Crystal, Symmetry, Case, Method, Remark, Phononic thermal conductivity at 300 K with 1 × 10¹⁷ defects per cubic centimeter [W/(m·K)], Phonon thermal conductivity at 300 K and a defect density of 1 × 10¹⁸ cm⁻³ [W/(m·K)], Lattice thermal conductivity at 300 K for a defect concentration of 1 × 10¹⁹ cm⁻³ [W/(m·K)], 300 K lattice thermal conductivity at a defect density of 1E20 cm-3 [W/(m·K)]
3C-silicon carbide, #216, "Cu_C, charge +3, Cu relaxed off the site, like an interstitial beside a vacancy, no free-carrier scattering", HSE06 (partly with r2SCAN force constants) + T-matrix and Boltzmann transport, "the same calculation in r2SCAN missed its lab check on dopants that give free carriers; the defect's scattering is probably a little low; may not be converged in the phonon mesh; from a small supercell, whose images affect the defect strongly", 536, 501, 368, 178